DFT results

β-FeP4 (space group C2/c); DFT-r2SCAN; magnetization M: 0.0 μB per atom
BaCl3H (space group P2_1/m); r2SCAN+rVV10; formation energy from the elements: -2.0 eV per atom